First-principles data

Within GGA-PBEsol, CuBiO₃ [Pnma] is found to have a lattice constant a of 6.597 Å, a cell parameter along the b axis of 7.002 Å, a lattice parameter c of 5.290 Å, a crystallographic density D_x of 8.713 g cm⁻³, an avg. NN distance r_NN of 1.948 Å and a shortest interatomic distance of 1.842 Å.
A (110) slab of HgSnBi₂ [Fm3̄m] (10.8 Å thick film) was studied in r²SCAN (remark: doubtful), where its electron work function equals 4.1 eV.
MgTa2Se4 [Pnnm] was studied in SOGGA, where its ΔE_f equals -0.9 eV per atom.
Within HSE, a Pb-for-Al substitution (PbAl) (site 2 of 6) in Al₆BAs₇ [R3m] (site fraction 1/24) (remark: doubtful: a missing or small moment may come from starting with too little spin, or none) is found to have a theoretical widest band gap in the vicinity of the Fermi level of 0.479 eV, a theoretical energy separation between the highest filled and lowest empty states of 0.000 eV, a total spin moment m_s of the cell of 0.000 μ_B and a largest local spin magnetic moment μ_spin of 0.000 μ_B.